Simulation summary

With r²SCAN+rVV10, we obtain for the etch step (*O)2SiF(OH) + HCl(g) → (*O)2SiClF + H2O(g) (HCl replacing OH) on α-quartz SiO2(0001) surface with 9.7 geminal OH groups per nm² (1.44 nm² supercell) a dipole moment change Δμ_z per cell (z pointing out of the surface, after minus before the step, any volatile product removed) of -0.02 e Å. Calculations on the etch step (*Si)2(*SiCl)SiCl + MeOH(g) → (*Si)2(*SiCl)Si(OCH3) + HCl(g) (MeOH replacing Cl) on Si(100)-2×1 with the dangling bond of every dimer atom saturated by one Cl (1.18 nm² supercell) with r²SCAN+rVV10 yield a μ_⊥(TS) − μ_⊥(initial surface) per cell, positive toward the vacuum of 0.45 e Å, a Hirshfeld (stockholder) charge of the reacting silicon atom in the activated complex of 0.14 e, a Hirshfeld (stockholder) charge of the reacting chlorine atom in the activated complex of -0.18 e, a Hirshfeld (stockholder) charge of the reacting oxygen atom in the activated complex of -0.09 e, a Hirshfeld (stockholder) charge of the reacting hydrogen atom in the activated complex of 0.13 e and a dipole moment change Δμ_z per cell (z pointing out of the surface, after minus before the step, any volatile product removed) of 0.20 e Å. With r²SCAN+rVV10, we obtain for the etch step HF(g) → F (on 1 Mo) + H (on 2 Mo) (HF splitting its H-F bond, starting over Mo and S) on monolayer MoS2, with one top S in 16 missing (1.40 nm² cell) a μ_⊥(TS) − μ_⊥(initial surface) per cell, positive toward the vacuum of -0.05 e Å and a μ_⊥(products adsorbed) − μ_⊥(initial surface) per cell, positive toward the vacuum of -0.07 e Å. Calculations on the etch step (*N)2(*NH)Zr(NH2) + HF(g) → (*N)2(*NH)ZrF + NH3(g) (HF replacing NH2; Zr in place of the reacting Si atom; the site also has a dative bond to *NH) on β-Si3N4(0001) with 6.0 × 10¹⁴ NH2/cm² and 6.0 × 10¹⁴ NH/cm² (1.50 nm² supercell) with r²SCAN+rVV10 (remark: the saddle covers only a later part of the step; the saddle may be that of another motion) yield a μ_⊥(TS) − μ_⊥(initial surface) per cell, positive toward the vacuum of -0.12 e Å. Calculations on the etch step (*Ge)2(*GeH)Si(OH) + H2O(g) → (*Ge)2Si(OH)2 + *GeH2 (H2O breaking the Si-Ge dimer bond) on H-covered Si0.5Ge0.5(100) surface (2×1, 1 H on each dimer atom) (Si center, neighbors before reaction O (1.66 Å), Ge (2.39 Å), Ge (2.39 Å) and Ge (2.46 Å), scission of the 2.46 Å bond, 1.22 nm² cell) with r²SCAN+rVV10 (remark: one random arrangement of the alloy) yield a μ_⊥(TS) − μ_⊥(initial surface) per cell, positive toward the vacuum of 0.23 e Å, a Hirshfeld (stockholder) charge of the reacting germanium atom in the activated complex of -0.06 e, a Hirshfeld (stockholder) charge of the reacting silicon atom in the activated complex of 0.25 e, a Hirshfeld (stockholder) charge of the reacting oxygen atom in the activated complex of -0.13 e, a Hirshfeld (stockholder) charge of the reacting hydrogen atom in the activated complex of 0.14 e and a μ_⊥(products adsorbed) − μ_⊥(initial surface) per cell, positive toward the vacuum of -0.04 e Å. With r²SCAN+rVV10, we obtain for the reaction AsH3(g) → AsH2* + H* (dissociative adsorption; AsH2 goes to the In atom and H to the P atom) at two bonded surface atoms (bare In and bare P) on clean InP(110) surface (1.47 nm² surface cell) a change in the slab's outward dipole per supercell on going from the initial surface to the saddle point of 0.13 e Å and a change in the cell's outward dipole (with the products adsorbed, from the surface before the step) of -0.08 e Å. With r²SCAN+rVV10, we obtain for the etch step (*Ge)2GeF2 + HCl(g) → (*Ge)GeClF2 + *GeH (HCl breaking the Ge-Ge back bond; once the site has reacted with 1 HF) on Ge(100)-2×1 with the dangling bond of every dimer atom saturated by one H (1.28 nm² supercell) a μ_⊥(TS) − μ_⊥(initial surface) per cell, positive toward the vacuum of -0.08 e Å, a Hirshfeld (stockholder) charge of the reacting chlorine atom in the activated complex of -0.04 e, a Hirshfeld (stockholder) charge of the reacting hydrogen atom in the activated complex of 0.01 e and a μ_⊥(products adsorbed) − μ_⊥(initial surface) per cell, positive toward the vacuum of -0.06 e Å. With r²SCAN+rVV10, we obtain for the etch step CF4(g) → CF3 (on 1 Ga and 1 N) + F (on 1 Ga) (CF4 breaking its C-F bond) on uncovered GaN (10-10) crystal face (0.99 nm² supercell) a μ_⊥(products adsorbed) − μ_⊥(initial surface) per cell, positive toward the vacuum of -0.40 e Å. Calculations on the etch step *Zn + *OH + HBr(g) → *Zn-Br + H2O(g) (HBr turning OH into H2O) on hydroxylated wurtzite ZnO(0001), with 5.6 bridging OH per nm² (1.08 nm² supercell) with r²SCAN+rVV10 (remark: the polar slab has an unscreened field) yield a dipole moment change Δμ_z per cell (z pointing out of the surface, after minus before the step, any volatile product removed) of -0.59 e Å. Calculations on the reaction Br* + H* → HBr(g) (recombinative desorption) at two neighbouring top atoms (Si-Br and Si-H) on 4H-SiC(0001) passivated with hydrogen except at the sites involved (0.98 nm² surface cell) with r²SCAN+rVV10 yield a reaction-induced change in the cell's outward surface dipole, with any gaseous byproduct removed, relative to the surface before the step of 0.05 e Å. With r²SCAN+rVV10, we obtain for a neutral C atom on N's site in clean AlN(11-20) (1.07 nm² cell) a change in the cell's outward dipole (with C in the top atomic layer, from the slab with C in the fifth atomic layer) of -0.03 e Å, a change in the cell's outward dipole (with C in the second atomic layer, from the slab with C in the fifth atomic layer) of 0.00 e Å, a change in the cell's outward dipole (with C in the third atomic layer, from the slab with C in the fifth atomic layer) of 0.03 e Å and a change in the cell's outward dipole (with C in the fourth atomic layer, from the slab with C in the fifth atomic layer) of -0.01 e Å.